{"compound": "diamond cubic Si", "space_group": "Fd-3m", "system": "C on Si's site next to interstitial Co, charge 0, spin 1/2, about C2v symmetry, nucleus: Si with 4 Si at 2.35 to 2.36 Å, 4.56 Å from the atom with the most spin, mean of 4 alike", "method": "DD-PBE0 on HSE06 geometries", "remark": "the isotropic part lacks core polarization", "isotropic ²⁹Si hyperfine coupling a [MHz]": -11.8, "axial ²⁹Si hyperfine coupling b (A∥ = a + 2b) [MHz]": -1.56}
{"compound": "4H-silicon carbide", "system": "B–H defect pair (B_C–H_i), 4H polytype, charge -1, spin 1/2, on the quasi-cubic site of C, about Cs symmetry, nucleus: Si with 1 H at 1.70 Å, 3 C at 1.87 to 1.89 Å and 1 B at 1.99 Å, 1.7 Å from the atom with the most spin", "method": "r2SCAN on HSE06 geometries", "remark": "this charge is never the stable one; rough, as it's sensitive to the k-mesh; the isotropic part lacks core polarization", "isotropic ²⁹Si hyperfine coupling a [MHz]": -129, "axial ²⁹Si hyperfine coupling b (A∥ = a + 2b) [MHz]": -4.05}
{"compound": "β-silicon nitride", "system": "Si-site Y (Y_Si), charge 0, spin 1/2, about Cs symmetry, nucleus: Si with 4 N at 1.65 to 1.78 Å, 3.72 Å from the atom with the most spin, mean of 2 alike", "method": "r2SCAN on HSE06 geometries", "remark": "the isotropic part lacks core polarization", "isotropic ²⁹Si hyperfine coupling a [MHz]": 4.24, "axial ²⁹Si hyperfine coupling b (A∥ = a + 2b) [MHz]": -0.17}
{"compound": "α-quartz silica", "space_group": "P3221, no. 154", "system": "interstitial O (O_i), charge +1, spin 1/2, about C1 symmetry, nucleus: Si with 4 O at 1.60 to 1.64 Å, 3.92 Å from the atom with the most spin", "method": "PBEsol on HSE06 geometries", "remark": "the isotropic part lacks core polarization", "isotropic ²⁹Si hyperfine coupling a [MHz]": 0.87, "axial ²⁹Si hyperfine coupling b (A∥ = a + 2b) [MHz]": -0.27}